Calculated properties

With r2SCAN on HSE06 geometries, we obtain for a complex of C substituting for O and Si substituting for Zr (CO–SiZr) in m-zirconium(IV) oxide (charge +1, spin 1/2, on the O site with 4 Zr at a mean 2.21 Å, about C1 symmetry, nucleus: O with 3 Zr at 2.07 to 2.14 Å, 2.74 Å from the atom with the most spin) (remark: this charge is never the stable one) a ¹⁷O quadrupole coupling constant of -1.14 MHz and a ∫(ρ↑ − ρ↓) dV over the atom's Voronoi cell of 0.024 electrons.
With r2SCAN on HSE06 geometries, we obtain for Al on Si's site next to Al on Si's site in HfSiO4 (space group I41/amd) (charge -1, spin 1/2, about Cs symmetry, nucleus: O with 1 Al at 1.81 Å and 2 Hf at 2.19 to 2.33 Å, with the most spin) (remark: this charge is never the stable one) a ¹⁷O quadrupole coupling constant of -10.2 MHz and a ∫(ρ↑ − ρ↓) dV over the atom's Voronoi cell of 0.624 electrons.
With r2SCAN on HSE06 geometries, we obtain for a complex of F substituting for O and Zr substituting for Hf (FO–ZrHf) in polar orthorhombic hafnium(IV) oxide (space group No. 29) (charge 0, spin 1/2, on the O site with 3 Hf at a mean 2.10 Å, about C1 symmetry, nucleus: O with 3 Hf at 2.13 to 2.18 Å and 1 Zr at 2.19 Å, 2.19 Å from the atom with the most spin) (remark: the electron may be partly the host's own) a ¹⁷O quadrupole coupling constant of 0.75 MHz and a ∫(ρ↑ − ρ↓) dV over the atom's Voronoi cell of 0.078 electrons.
Calculations on a complex of Hf substituting for Al and Si substituting for Al (HfAl–SiAl) in theta-aluminum(III) oxide (space group No. 12) (charge -1, spin 1/2, on the Al site with 4 O at a mean 1.77 Å and the Al site with 6 O at a mean 1.93 Å, about Cs symmetry, nucleus: O with 3 Al at 1.78 to 1.82 Å, 3.31 Å from the atom with the most spin) with r2SCAN on HSE06 geometries yield a ¹⁷O quadrupole coupling constant of 3.30 MHz and a ∫(ρ↑ − ρ↓) dV over the atom's Voronoi cell of 0.085 electrons.
Calculations on a complex of Al substituting for Si and Sn substituting for Si (AlSi–SnSi) in low quartz (silicon(IV) oxide) (charge +1, spin 1, about C1 symmetry, nucleus: O with 1 Si at 1.60 Å and 1 Al at 1.67 Å, 2.74 Å from the atom with the most spin) with r2SCAN on HSE06 geometries (remark: HSE06, which gave the structure, may spread the hole too far) yield a ¹⁷O quadrupole coupling constant of -2.44 MHz and a ∫(ρ↑ − ρ↓) dV over the atom's Voronoi cell of 0.144 electrons.
Calculations on Os substituting for Ti (OsTi) in rutile titanium(IV) oxide (charge 0, spin 1, about D2h symmetry, nucleus: O with 3 Ti at 1.90 to 1.99 Å, 5.39 Å from the atom with the most spin, mean of 4 alike) with DD-PBE0 on HSE06 geometries (remark: the sign means little, as η is near 1) yield a ¹⁷O quadrupole coupling constant of 1.46 MHz.
Calculations on Ag substituting for Ti (AgTi) in antiferrodistortive strontium titanium trioxide (charge 0, spin 1/2, about C1 symmetry, nucleus: O with 1 Ti at 1.87 Å, 1 Ag at 2.10 Å and 3 Sr at 2.57 to 2.78 Å, 2.1 Å from the atom with the most spin) with r2SCAN on HSE06 geometries (remark: this charge is never the stable one; some of the distortion may be the host's own) yield a ¹⁷O quadrupole coupling constant of -4.77 MHz and a ∫(ρ↑ − ρ↓) dV over the atom's Voronoi cell of 0.203 electrons.
Calculations on a complex of Al substituting for La and an O vacancy (AlLa–VO) in hexagonal lanthanum sesquioxide (space group No. 164) (charge -2, spin 1, on the O site with 4 La at a mean 2.39 Å, about C1 symmetry, nucleus: O with 4 La at 2.32 to 2.43 Å, 4.65 Å from the atom with the most spin, mean of 2 alike) with r2SCAN on HSE06 geometries (remark: the ground state is unsure; probably depends on the cell's size) yield a ¹⁷O quadrupole coupling constant of 0.98 MHz and a ∫(ρ↑ − ρ↓) dV over the atom's Voronoi cell of 0.076 electrons.